Task: estimate the DFT-r2SCAN result for a Zn atom (bonded to 4 O; 3.63 Å from the defect) at interstitial H (charge -1; as H on metal; nearest metals In at 1.7 Å, Ga at 2.5 Å, Ga at 3.1 Å, Ga at 3.1 Å and In at 3.2 Å) in amorphous In-Ga-Zn oxide (In:Ga:Zn = 1:2:1) (remark: not checked against measurements; a learned potential made the glass; usually not the lowest form at this charge; without the cell's charged background, about 0.2 eV higher per unit of positive charge; with the core hole its sign may differ).
Answer: initial-state contribution to the Zn 1s binding energy shift from the average over Zn atoms in the defect-free film 0.16 eV and Zn 1s binding energy shift in the initial-state approximation, relative to the same atom without the defect -0.17 eV

Q: What does RPBE//r2SCAN+rVV10 give for the etch step Cl(g) → Cl (on the site's own Si), with the surface's Si-Si and Si-Si (the named bond) parted, and Si-Cl formed (the first reaction of Cl• near the Si-Si back bond of (*Si)2SiCl2; once the site has reacted with 1 Cl2) on Si(111), with one Cl on each top Si atom (1.15 nm² cell) (remark: r2SCAN+rVV10 missed its lab check on barriers; an adsorbed atom starts beneath the surface; another bond may react more easily; includes the strain of a crowded layer; its electronic state is in doubt; semilocal DFT tends to lower or remove radicals' barriers)?
A: The reverse barrier is 3.21 eV.

Task: estimate the DFT-HSE06 result for O vacancy close to the Ge(001)/GeO2 interface (1.9 Å into the amorphous GeO2 from interface 1, total charge 0, reaction: Ge-Ge + HF → Ge-F + H-Ge) (remark: one path at one site in one model; the products have a lower arrangement; not checked against measurements).
Answer: reverse barrier 1.38 eV and reaction energy, ΔE 0.50 eV

Q: What does r2SCAN+rVV10 give for a T-phase (P42/nmc) HfO2 (112) film with 8 layers of metal ions and vacuum on both sides (Miller indices referred to a 3.6 × 3.6 × 5.2 Å cell, 4 H2O adsorbed per 36 Å² surface cell on each side) (remark: this method missed its lab check; it may have no barrier to the lower form; only metastable)?
A: The surface energy γ (mean of both faces, relative to the crystal and free H2O at 0 K) is -0.63 J m-2.

Task: estimate the LAK + Landauer transport result for Mg at the (11-21)[1-100] symmetric tilt grain boundary in hcp Ru (substituting for Ru, 2.39 solute atoms per nm²) (remark: the same calculation in r2SCAN missed its lab check on pure metals' clean boundaries; may not be converged).
Answer: solute contribution to the specific grain boundary resistance 0.186 fΩ m², resistance-area product 0.584 fΩ m², 1 − T̄ (T̄ = mean electron transmission probability) 47.8 % and Landauer–Büttiker conductance per unit area 0.8194 ×10¹⁵ S/m²

Task: estimate the BEEF-vdW on rev-vdW-DF2 geometries result for an ordered monolayer of the carboxylic acid C11H5F17O2 (R-COOH → RCOO* + H*, R = 1H,1H,2H,2H-perfluorodecyl, H* on a surface anion) on uncoated GaN(10-10) substrate (3.04 molecules/nm², 1 per cell) (remark: not checked against measurements).
Answer: per-molecule reaction energy ΔEr (from the uncoated surface and gaseous reactant, ΔEr < 0 favorable) -4.17 eV

Task: estimate the DFT-HSE06 result for N on O's site in amorphous Ga-Zn oxide (Ga:Zn = 1:1) (mean over 7 sites with 2 Ga + 2 Zn around the defect's anion, Fermi level at the conduction band minimum, against ½N2 and ½O2) (remark: a learned potential made the glass; not checked against measurements, and a related check on crystals missed).
Answer: energy required to form the defect in charge state -1 3.32 eV

Task: estimate the DFT-HSE06 result for a Cu dopant on a Si site in beta-silicon carbide (3C polytype, charge 0, spin 3/2, about Td symmetry, nucleus: Cu with 4 C at 2.01 Å, part of the defect and with the most spin) (remark: transition-metal guests' couplings missed their lab check; the orbital term is left out, and may be large).
Answer: ⁶³Cu anisotropic hyperfine constant b (A∥ = a + 2b) 0.00 MHz